Within r2SCAN+rVV10 shifted to the HSE06 gap, C9H12Cl2NO4P (space group P-1) is found to have a refractive index at long wavelengths of 1.79, an electronic permittivity of 3.19, a refractive index at 589 nm of 1.86, a birefringence at long wavelengths of 0.451, a birefringence at 589 nm of 0.584 and a Abbe number of 11.

Within r2SCAN shifted to the HSE06 gap, YIn2IO8 (space group Cmmm) is found to have a refractive index at long wavelengths of 1.98, an electronic permittivity of 3.93, a refractive index at 589 nm of 2.05, a birefringence at long wavelengths of 0.067, a birefringence at 589 nm of 0.046 and an onset of direct absorption at 1 per μm of 2.85 eV.

V5W(PO4)6 (space group P1) was studied in r2SCAN+U shifted to the HSE06 gap, where its refractive index at long wavelengths equals 1.85, its electronic permittivity equals 3.41, its refractive index at 589 nm equals 1.88, its birefringence at long wavelengths equals 0.062, its birefringence at 589 nm equals 0.163 and its onset of direct absorption at 1 per μm equals 1.63 eV.

Mn2CrTi3(PO4)6 (space group R3) was studied in r2SCAN+U shifted to the HSE06 gap, where its refractive index at long wavelengths equals 1.85, its electronic permittivity equals 3.42, its refractive index at 589 nm equals 1.75, its birefringence at long wavelengths equals 0.152, its birefringence at 589 nm equals 0.170 and its onset of direct absorption at 1 per μm equals 1.60 eV.